Computed values

Q: What does PBE give for a neutral Ti vacancy defect (v_Ti) in titanium dioxide-II (supercell size: 24 atoms, chemical potential limit: O-rich) (remark: doubtful: it includes the strain energy of another functional's geometry)?
A: The formation energy is 5.89 eV.

Task: estimate the LDA result for hexagonal close-packed aluminum.
Answer: density of states within about 0.4 eV of the Fermi level 0.396 states/eV per atom

Q: What does PBE give for a (10-10)-oriented trigonal Zr3CN2 surface (P-3m1) (8.5 Å thick)?
A: The density of states within about 0.2 eV of the Fermi level is 0.324 states/eV per atom.

Task: estimate the PW91 result for a (11-20)-oriented trigonal MgCd2ZnS4 surface (P3m1) (10.0 Å thick) (remark: doubtful: it includes the strain energy of another functional's geometry).
Answer: surface energy 0.39 J/m2

Q: What does r2SCAN give for Ta substituting for Sc (Ta_Sc) in B2 ScRu (Pm-3m) (1/16 substitution)?
A: The density of states within about 0.4 eV of the Fermi level is 0.748 states/eV per atom.

Task: estimate the PBEsol result for Zn substituting for Li in rock-salt LiCl (Fm-3m) (1 in 27).
Answer: substitution energy 3.94 eV

Task: estimate the PBE result for a two-dimensional structure of orthorhombic WMoO6 (Pmn21) (2L).
Answer: ionization energy 8.83 eV

Q: What does MS2 give for a neutral K vacancy in K2PtH6 (Fm-3m) (36-atom cell)?
A: The net spin moment of the cell is 1 μB and the largest spin moment on one atom is 0.038 μB.

Q: What does rSCAN give for a neutral Be antisite on the Ge site (Be_Ge) (site 2 of 2) in monoclinic BeGeAsP (Pm) (32 atoms/cell)?
A: The density of states within about 0.4 eV of the Fermi level is 0.181 states/eV per atom.

Task: estimate the PBE result for neutral interstitial Sn (Sn_i) in tetragonal Ag6InSn (P4/mmm) (32 atoms/cell).
Answer: largest shift of a host atom 0.664 Å

Q: What does HSE06@PBE give for monoclinic Ge5STe4 (Cm)?
A: The theoretical smallest direct gap is 0.591 eV.

Q: What does PBEsol give for monoclinic In2GaAlS6 (Cm)?
A: The mean distance from In to its 5 nearest neighbours is 2.586 Å.

Q: What does PBEsol give for the (100) surface of WMoSi4 (C2/m) (11.7 Å film)?
A: The mean distance to the nearest neighbour is 2.552 Å, the distance between the film's outermost nuclei is 10.25 Å and the shortest distance between two atoms is 2.515 Å.

Q: What does PBE give for a (0 0 1) slab of cubic nickel hydride (NiH) (Fm-3m) (9.3 Å thick)?
A: The work function is 4.82 eV.

Q: What does HSE06@PBE give for a sheet of HfZr3S8 (P-3m1) (1 layer)?
A: The ionization energy is 6.95 eV.

Task: estimate the PBEsol result for a (1 1 1)-oriented L12 PtCu3 surface (10.8 Å thick) (remark: doubtful: it includes the strain energy of another functional's geometry).
Answer: surface energy 1.71 J/m2

Q: What does MACE-MPA-0 (machine-learned potential) give for a neutral C vacancy defect (v_C) (site 1 of 2) in trigonal Zr2CN (P-3m1) (36-atom supercell, elemental reference states)?
A: The formation energy is 1.37 eV.

Task: estimate the MACE-MPA-0 (machine-learned potential) result for As substituting for Se (As_Se) in trigonal PtSeTe (P3m1) (1/9 substitution).
Answer: substitution energy 0.20 eV

Q: What does vdW-DF give for tetragonal zinc sulphide (ZnS) (I-4m2) ((001) biaxial strain, ε∥ = -1%) (remark: doubtful: it relaxed to a cell whose proportions differ from the given one's by over 8%)?
A: The theoretical widest gap near the Fermi level is 2.046 eV and the theoretical gap between filled and empty levels is 2.046 eV.
Measurements on unstrained ZnS (phase not stated) find a band gap of 3.6 eV (300 K).

Task: estimate the revPBE result for a (0 1 0)-oriented orthorhombic W4Mo surface (Fmmm) (6.7 Å thick) (remark: doubtful: it includes the strain energy of another functional's geometry).
Answer: surface energy 3.32 J/m2

Q: What does PBEsol give for a (10-10)-oriented rhombohedral ZrVN2 surface (R-3m) (3.6 Å thick)?
A: The density of states within about 0.2 eV of the Fermi level is 0.489 states/eV per atom.

Task: estimate the r2SCAN result for Al substituting for Ni in KNi2Se2 (I4/mmm) (1 in 10).
Answer: density of states within about 0.4 eV of the Fermi level 0.911 states/eV per atom

Q: What does vdW-DF give for a (1 1 0)-oriented cubic cadmium telluride surface (4.6 Å thick)?
A: The theoretical smallest direct gap is 2.212 eV.
When bulk CdTe (zinc blende, F-43m) is measured, the band gap is 1.5 eV.

Q: What does r2SCAN give for a (1 0 0) slab of monoclinic molybdenum diarsenide (MoAs2) (C2/m) (11.9 Å thick)?
A: The density of states within about 0.2 eV of the Fermi level is 0.536 states/eV per atom.